amorphous SiO2 with 4.1 Si-CH3 per nm², Cl atom (bonded to Hf; Cl-Hf 2.32 Å; one of 2 alike) of intact adsorbed HfCl4, coverage 0.69 per nm²; PBEsol ΔSCF on r²SCAN+rVV10 geometries (remark: not checked against measurements; one small patch, and a learned potential made the glass; at best metastable, as a reacted form is lower); core-level Cl 2p3/2 binding-energy shift (relative to Cl bonded to Hf in gaseous HfCl4) -2.47 eV
Ru(0001) with one hcp-bound O atom per four top-layer Ru atoms (2×2 periodicity), Cl atom (bonded to Mo, and to Ru of the surface; one of 2 alike) of intact adsorbed MoO2Cl2, adsorption density 0.99 nm⁻²; RPBE ΔSCF on r²SCAN+rVV10 geometries (remark: not checked against measurements; at best metastable, as a reacted form is lower); core-level Cl 2p3/2 binding-energy shift (relative to Cl bonded to Mo in gaseous MoO2Cl2, after adding the adsorbate-free surface's work function) -2.99 eV
hydroxylated m-HfO2(-111) slab with 2.3 singly coordinated and 2.3 bridge-bonded OH groups per nm² of surface, Cl atom (bonded to Al, and to Hf of the surface) of intact adsorbed AlMe2Cl, adsorption density 0.76 nm⁻²; HSE06 ΔSCF on r²SCAN+rVV10 geometries (remark: not checked against measurements); core-level Cl 2p3/2 binding-energy shift (relative to Cl bonded to Al in gaseous AlMe2Cl) -1.59 eV